First-principles data

dimerized Si(100)-(2×1) surface saturated with one Cl atom per dimer atom, inhibitor layer of butanethiol (bound by BuSH + Cl* → C4H9S* + HCl), 1.18 nm² cell / HSE06-D3(BJ)//r2SCAN+rVV10 (remark: r2SCAN+rVV10 missed its lab check on layers' densities and losses; this layer may not form) / reaction energy per newly adsorbed molecule as the surface density rises from 5.1 to 5.9 molecules/nm² 0.45 eV
the reaction cyclo[C(CHCH2)CCHCHCH]* → cyclo[C(CH)CCHCHCH]* + CH2* on Si-terminated IrSi(011) (axes b < a < c) / optB88-vdW//rev-vdW-DF2 (remark: the same calculation in rev-vdW-DF2 missed its lab check) / activation barrier relative to the adsorbed reactant 1.35 eV
breakdown of CH3CO already adsorbed on cobalt (0001) into CH3* and CO* / RPBE//rev-vdW-DF2 (remark: not checked against measurements) / surface reaction energy ΔE, each adsorbate in its own cell -0.53 eV
gaseous CF2ICF2I, name: tetrafluoro-1,2-diiodoethane / ωB97M-V//ωB97X-D3(BJ) / first vertical ionization energy 10.09 eV
clean Ru(0001) surface, RuO4 adsorbed on a full inhibitor layer of 1,2,4-triazole (bound by triazole → C2H3N3*; 3.8 per nm²), 1.57 nm² cell / r2SCAN+rVV10 / closest O···Ru contact, O of the molecule to Ru of the surface 2.14 angstrom / vertical position of the precursor's Ru atom relative to the topmost non-hydrogen atom of the unperturbed layer, positive above 0.8 angstrom / net charge of the adsorbed molecule by Bader charge analysis -1.37 e
InGaZnO4 quenched into the amorphous state at 270 K ps⁻¹, O atom (bonded to 1 In and 3 Zn; 3.61 Å from the defect) at interstitial H (charge +1; as a hydroxyl; nearest metals Ga at 2.3 Å, Ga at 2.7 Å, Zn at 2.7 Å, In at 2.8 Å and Zn at 3.0 Å) / HSE06 on r2SCAN geometries (remark: such values missed their lab check; a learned potential made the glass) / nuclear quadrupole coupling constant C_Q of ¹⁷O 2.65 MHz
amorphous HfO2 with 6.7 OH per nm², N atom (in C8H25HfN4; bonded to H, 2 C and Hf; donating an H bond to O) of reacted Hf(NMe2)4 (turned into C8H25HfN4 (with H from the slab, on Hf and O)), coverage 0.84 per nm² / r2SCAN+rVV10 (remark: one small patch, and a learned potential made the glass; other products may be lower) / internuclear distance of the nitrogen-hydrogen bond 1.04 angstrom / internuclear distance of the nitrogen-carbon bond 1.47 angstrom / internuclear distance of the nitrogen-hafnium bond 2.36 angstrom / H···O hydrogen-bond length (as donor) 1.78 angstrom / height relative to the topmost heavy atom of the surface before adsorption 0.8 angstrom
surface step MoH* + H* → Mo* + H2* on a Mo(110) surface / harmonic transition-state theory on r2SCAN+rVV10//rev-vdW-DF2 (remark: the same calculation in rev-vdW-DF2 missed its lab check on barriers; only an estimate, as no saddle converged) / common logarithm of the rate constant of the forward reaction in s⁻¹ per site, at 200 °C and unit coverages 2.3 / common logarithm of the rate constant of the forward reaction in s⁻¹ per site, at 300 °C and unit coverages 4.4 / common logarithm of the rate constant of the forward reaction in s⁻¹ per site, at 400 °C and unit coverages 5.9 / log10(k_rev/s⁻¹) at 300 °C, per site at unit coverages 12.2
single gas-phase pair of neutral Ca and Ag atoms, lowest electronic state found, relative to the separate atoms / scalar-relativistic PBE0 (remark: not checked against measurements) / interaction potential at an internuclear distance of 2 Å 1.507 eV / interaction potential at an internuclear distance of 2.2 Å 0.046 eV / interaction potential at an internuclear distance of 2.4 Å -0.699 eV
α-cristobalite SiO2(101) with a surface OCH3 density of 4.9 nm⁻², band of the O-C stretch of CH3 bonded to O (mixed with the Si-O stretch of O bonded to C and Si; skeletal bend at Si bonded to four O; 8 modes per cell), 1.6 nm² cell / r2SCAN+rVV10 (remark: such values missed their lab check in r2SCAN+rVV10) / mean harmonic wavenumber weighted by IR intensity 1136 cm⁻¹ / harmonic frequency ω of the deuterated analog (D for H) 1158 cm⁻¹
single gas-phase pair of neutral Cd and Sn atoms, lowest electronic state found, relative to the separate atoms / scalar-relativistic CCSD(T) (remark: not checked against measurements) / interaction potential at an internuclear distance of 0.9 Å 427.5 eV / interaction potential at an internuclear distance of 1 Å 278.3 eV / interaction potential at an internuclear distance of 1.1 Å 182.9 eV / interaction potential at an internuclear distance of 1.2 Å 118.0 eV / interaction potential at an internuclear distance of 1.3 Å 75.99 eV / interaction potential at an internuclear distance of 1.4 Å 49.15 eV
antipolar Pbca Hf0.5Zr0.5O2 (201) slab in vacuum (3 cation layers), indexed on a 10.0 × 5.2 × 5.1 Å cell, Hf and Zr in alternate planes, bare / r2SCAN+rVV10 (remark: not checked against measurements; the film left that phase as it relaxed, and what it became depends on the search) / ⟨M–O⟩ bond length of 2-coordinated O at the higher-vacuum-level termination 2.03 angstrom / average Bader charge of 2-fold cation-coordinated oxygen at the higher-vacuum-level surface -1.29 e / ⟨M–O⟩ bond length of 3-coordinated O at the higher-vacuum-level termination 2.14 angstrom / average Bader charge of 3-fold cation-coordinated oxygen at the higher-vacuum-level surface -1.29 e
CH4 on Ir(211) / rev-vdW-DF2 (remark: this method missed its lab check) / E_ads (negative if bound) -0.22 eV
OH overlayer on CoAl(110) with both Al and Co exposed, 0.91 nm² cell / r2SCAN+rVV10//rev-vdW-DF2 (remark: not checked against measurements; the slab's lower magnetic state isn't used) / E_f per adsorbate at 1.1 nm⁻² (average, referenced to H2O(g) and H2(g)) -1.08 eV / E_f per adsorbate at 4.4 nm⁻² (average, referenced to H2O(g) and H2(g)) -1.14 eV
gas-phase reaction Sb(SiMe3)3 + H2O → Sb(SiMe3)2(OH) + SiHMe3 / PBE0-D3(BJ) (remark: not checked against measurements; the barrier from the reactants' complex may be much higher) / ΔH‡ (298 K), one step, relative to separated reactants 217.7 kJ/mol / entropy of the transition state relative to the separated reactants at 298 K and 1 bar, single step -133 J/(mol K)
single silicon adatom on the clean tantalum-terminated (0001) surface of θ-TaN / transition-state theory on rev-vdW-DF2 (remark: the same calculation in r2SCAN+rVV10 missed its lab check on barriers) / hopping rate per path in the easiest direction at 25 °C 390000 s⁻¹ / hopping rate per path in the easiest direction at 100 °C 1e+07 s⁻¹ / hopping rate per path in the easiest direction at 250 °C 4.4e+08 s⁻¹ / hopping rate per path in the easiest direction at 400 °C 3.5e+09 s⁻¹